* monoclinic intermetallic AgPtAu2Al4 in P21: r2SCAN (remark: doubtful: the cell and its end members may not have kept one structure) ΔH_mix relative to AgAuAl2 (P-1) and PtAuAl2 (P-1) -8.750 meV per atom
* triclinic intermetallic Ag3PtAu4Al8 in P1: PET-OMat-S (machine-learned potential) (remark: doubtful: the cell and its end members may not have kept one structure) ΔH_mix relative to AgAuAl2 (P-1) and PtAuAl2 (P-1) -1.804 meV per atom